DFT results

r²SCAN shifted to the HSE06 gap predicts that green phase BaGd2CuO5 has a real part of the refractive index for E ∥ a at 589 nm of 2.14, a refractive index along the b axis at 589 nm of 2.11 and a refractive index n in the crystallographic c direction at λ = 589 nm of 2.03.
r²SCAN predicts that NaCdZnF6 (P42nm) has a local magnetic moment on Cd of 0.09 μB and a local magnetic moment on Zn of 0.22 μB.
r²SCAN predicts that Ba6Sr2Ca (P21/m) (remark: metallic, and in good metals electrons carry most of the heat) has a bulk modulus divided by modulus of rigidity of 1.48, a v_l of 2.46 km/s, a transverse sound velocity of 1.47 km/s, an average sound velocity of 1.63 km/s, a Debye temperature of 123 K and a κ_min of 0.19 W/m·K.
r²SCAN predicts that Ti8CrGe2 (Immm) has a titanium 3d density of states at the Fermi energy per eV per titanium atom of 0.66, a chromium 3d density of states at the Fermi energy per eV per chromium atom of 0.32, a germanium 4s density of states at the Fermi energy per eV per germanium atom of 0.007 and a germanium 4p density of states at the Fermi energy per eV per germanium atom of 0.097.
r²SCAN predicts that Pd4Bi3 (I4/mmm) has a mean Bader charge on palladium atoms of -0.33 e and a mean Bader charge on bismuth atoms of 0.44 e.
r²SCAN gives HfTiRh (I4mm) a plasma frequency of 3.77 eV, a root mean square (RMS) electron velocity on the Fermi surface of 3.90 ×10⁵ m/s, a product of electrical resistivity ρ and carrier mean free path λ of 14.8 ×10⁻¹⁶ Ω m², a plasma frequency along the direction where it is lowest of 3.36 eV, a plasma frequency along the direction where it is highest of 3.96 eV and a product of resistivity and electron mean free path along the most favourable axis of 13.3 ×10⁻¹⁶ Ω m².
HSE gives LiSrAlF6 (P21/c) a computed minimum direct band gap of 9.74 eV and a computed fundamental gap including spin–orbit effects of 9.75 eV. As measured, LiSrAlF6 (P-31c) has an optical gap of 10.4 eV (optical absorption edge).
r²SCAN shifted to the HSE06 gap predicts that Rb3AcNp2O9 (P-3m1) has a n_∞ of 2.04, a high-frequency dielectric constant of 4.16, an index of refraction n for 589 nm light of 2.11, a birefringence Δn at long wavelengths of 0.000, a birefringence value (Δn) at λ = 589 nm of 0.000 and an Abbe value of 21.